Calculated properties

Task: estimate the DFT-r2SCAN result for diffusion of the interstitial C along the (131) twin boundary in C54 TiSi2 (with a the shortest axis and c the longest) (remark: not checked against measurements).
Answer: E_segr vs the same defect in bulk TiSi2 (<0 = bound) -1.29 eV